[GGA-PBEsol] CdZnSeO [No. 24]: bulk modulus K = 83 GPa
[GGA-PBE] HfTa2Nb2N5 [No. 107]: formation energy = -1.08 eV/atom
[CHGNet 0.3.0 (machine-learned potential)] wurtzite manganese mononitride, biaxial ε∥ = +1%, (0001) plane: strain energy per atom = 0.239 meV/atom, average in-plane stress (tensile positive) = 0.201 GPa
[PBE+D3(BJ)] WTiS3Se [No. 156]: ρ = 6.098 g cm⁻³, mean nearest-neighbor separation = 2.430 Å, a-axis length = 3.245 Å, c lattice constant = 12.14 Å, average Ti-site bond length (6 nearest neighbors) = 2.462 Å